Simulation summary

formula  symmetry  functional  result
orthorhombic LiInS2  -  r2SCAN  band edge's slope at 300 K (conduction edge at a fixed lattice) -0.41 meV/K; band edge's zero point shift (conduction edge at a fixed lattice) -78 meV; band edge's shift at 300 K (conduction edge at a fixed lattice) -165 meV
Y3CuGeS7  #173  r2SCAN  band edge's slope at 300 K (valence edge at a fixed lattice) 0.26 meV/K; band edge's zero point shift (valence edge at a fixed lattice) 68 meV; band edge's shift at 300 K (valence edge at a fixed lattice) 115 meV
alpha-Ga2O3  R-3c  r2SCAN  band edge's slope at 300 K (conduction edge at a fixed lattice) -0.23 meV/K; band edge's zero point shift (conduction edge at a fixed lattice) -151 meV; band edge's shift at 300 K (conduction edge at a fixed lattice) -182 meV
wurtz-stannite Cu2HgSiS4  -  r2SCAN  band edge's slope at 300 K (conduction edge at a fixed lattice) -0.08 meV/K; band edge's zero point shift (conduction edge at a fixed lattice) -33 meV; band edge's shift at 300 K (conduction edge at a fixed lattice) -47 meV
W3MoS8  P-6m2  r2SCAN  band edge's slope at 300 K (valence edge at a fixed lattice) -0.01 meV/K; band edge's zero point shift (valence edge at a fixed lattice) 1 meV; band edge's shift at 300 K (valence edge at a fixed lattice) -1 meV
IrAsP  #14  r2SCAN  band edge's slope at 300 K (valence edge at a fixed lattice) 0.16 meV/K; band edge's zero point shift (valence edge at a fixed lattice) 35 meV; band edge's shift at 300 K (valence edge at a fixed lattice) 66 meV
orthorhombic CaZrO3  -  r2SCAN  band edge's slope at 300 K (conduction edge at a fixed lattice) -0.10 meV/K; band edge's zero point shift (conduction edge at a fixed lattice) -205 meV; band edge's shift at 300 K (conduction edge at a fixed lattice) -213 meV
copper magnesium gallium selenide CuMg2GaSe4  #121  r2SCAN  band edge's slope at 300 K (valence edge at a fixed lattice) 0.17 meV/K; band edge's zero point shift (valence edge at a fixed lattice) 44 meV; band edge's shift at 300 K (valence edge at a fixed lattice) 77 meV
MgHg2CdS4  I-42m  r2SCAN  band edge's slope at 300 K (conduction edge at a fixed lattice) -0.05 meV/K; band edge's zero point shift (conduction edge at a fixed lattice) -34 meV; band edge's shift at 300 K (conduction edge at a fixed lattice) -39 meV
terbium tin sulfide Tb2SnS5  #55  r2SCAN  band edge's slope at 300 K (conduction edge at a fixed lattice) -0.04 meV/K; band edge's zero point shift (conduction edge at a fixed lattice) -26 meV; band edge's shift at 300 K (conduction edge at a fixed lattice) -32 meV
barium titanium oxide BaTiO3  #38  r2SCAN  band edge's slope at 300 K (valence edge at a fixed lattice) 0.19 meV/K; band edge's zero point shift (valence edge at a fixed lattice) 238 meV; band edge's shift at 300 K (valence edge at a fixed lattice) 260 meV
Al4CO4  #36  r2SCAN  band edge's slope at 300 K (valence edge at a fixed lattice) 0.48 meV/K; band edge's zero point shift (valence edge at a fixed lattice) 510 meV; band edge's shift at 300 K (valence edge at a fixed lattice) 589 meV
Pd3P2S8  #164  r2SCAN  band edge's slope at 300 K (valence edge at a fixed lattice) 0.13 meV/K; band edge's zero point shift (valence edge at a fixed lattice) 29 meV; band edge's shift at 300 K (valence edge at a fixed lattice) 58 meV
ordered Mg0.5Cd0.5O  #166  r2SCAN  band edge's slope at 300 K (valence edge at a fixed lattice) 0.26 meV/K; band edge's zero point shift (valence edge at a fixed lattice) 241 meV; band edge's shift at 300 K (valence edge at a fixed lattice) 275 meV
CuPt-type In0.5Ga0.5P  -  r2SCAN  band edge's slope at 300 K (conduction edge at a fixed lattice) -0.15 meV/K; band edge's zero point shift (conduction edge at a fixed lattice) -23 meV; band edge's shift at 300 K (conduction edge at a fixed lattice) -55 meV
melilite-type Sr2MgGe2O7  -  r2SCAN  band edge's slope at 300 K (conduction edge at a fixed lattice) -0.46 meV/K; band edge's zero point shift (conduction edge at a fixed lattice) -196 meV; band edge's shift at 300 K (conduction edge at a fixed lattice) -276 meV